{"compound": "CuZnHgBO4", "space_group": "I-4, No. 82", "method": "r2SCAN", "density of states within about 0.2 eV of the Fermi level [states/eV per atom]": 0.358, "spin polarisation near the Fermi level [%]": -84.98, "largest spin moment on one atom [μB]": 0.117}
{"compound": "Hf3FeRh2", "space_group": "P4/mmm, No. 123", "method": "PBEsol", "density of states within about 0.2 eV of the Fermi level [states/eV per atom]": 0.737, "spin polarisation near the Fermi level [%]": 14.95, "shear modulus (Hill average) [GPa]": 42.56, "Young's modulus (Hill average) [GPa]": 118.6, "elastic constant C11 [GPa]": 247.7, "elastic constant C12 [GPa]": 116.7}